Calculated properties

According to HSE06 on r2SCAN geometries, a Zn atom (bonded to 4 O; 3.60 Å from the defect) at an O vacancy holding one H (charge +1; as H on metal; the missing O was bonded to 1 In and 3 Zn; nearest metals Zn at 1.9 Å, In at 1.9 Å, Zn at 2.0 Å, Zn at 3.1 Å and Zn at 3.2 Å) in low-density a-InGaZnO4 (ρ = 4.75 g/cm³) (remark: such values missed their lab check; a learned potential made the glass) has a ⁶⁷Zn quadrupole coupling constant (C_Q) of 38.9 MHz.